Simulation summary

At the r²SCAN+rVV10 level, a Cl dopant on a S site ($\mathrm{Cl_{S}}$) (next to 1 Sn and 2 Ti) in a sheet of Hf2 S10 Sn1 Ti2 (1 in every 30 substituted) shows an energy of substitution of -1.0 eV.

According to DFT-LDA, a Bi dopant on a Pb site ($\mathrm{Bi_{Pb}}$) in Cd1 Pb1 Rb2 (Cmcm) (1 in every 8 substituted) (remark: doubtful: it includes the strain energy of another functional's geometry) has an energy of substitution of -0.6 eV.

According to r²SCAN+rVV10+SOC, Sb substituting for Hf in HfNi2Si2 (I4/mmm) (1 in 5) (remark: doubtful: it includes the strain energy of another functional's geometry) has an energy of substitution of 4.8 eV.

According to HSE06 hybrid DFT, an Ag dopant on a Cd site ($\mathrm{Ag_{Cd}}$) in Al1 Cd1 Sb1 Te1 (R3m) (1 in every 7 substituted) (remark: doubtful: it includes the strain energy of another functional's geometry) has an energy of substitution of 1.4 eV.

At the DFT (PBEsol) level, a Ni dopant on a Pd site ($\mathrm{Ni_{Pd}}$) (site 3 of 7) in Cu3 Pd13 (Amm2) (1 in every 26 substituted) shows an energy of substitution of 0.1 eV.

According to DFT-LDA, a Cl dopant on a S site ($\mathrm{Cl_{S}}$) in As2 S2 Ti7 (Imm2) (1 in every 6 substituted) (remark: doubtful: it includes the strain energy of another functional's geometry) has an energy of substitution of 2.1 eV.

According to vdW-DF2, a P dopant on a S site ($\mathrm{P_{S}}$) (site 1 of 3) in ordered ZnS$_{0.5}$Se$_{0.5}$ (Cm) (1 in every 9 substituted) (remark: doubtful: it includes the strain energy of another functional's geometry) has an energy of substitution of 2.2 eV.

According to r2SCAN meta-GGA, an In dopant on an Au site ($\mathrm{In_{Au}}$) (next to 6 Sb) in Au4 Ge1 Sb3 (Pm$\bar{3}$m) (1 in every 16 substituted) has an energy of substitution of 0.0 eV.